formula & theory & remark & result \\
\hline
O at an interstitial site in low-density amorphous InGaZnO$_4$, ρ = 5.53 g cm⁻³ & DD-PBE0 & a learned potential made the glass; not checked against measurements; it may sooner change its charge at most sites; a lower hop is often missed & standard deviation over sites of the lowest single-hop barrier (charge 0, the O-O bond passes to another pair of O) 0.22 eV \\
F_O in amorphous In-Ga-Zn-O (In:Ga:Zn = 10:1:1) & DD-PBE0 & a learned potential made the glass; not checked against measurements; a lower hop is often missed; one hop doesn't show how mobile it is; the sites that gave a value needn't be typical & site-to-site σ of the lowest single-hop barrier, F moving in charge state +1 0.48 eV \\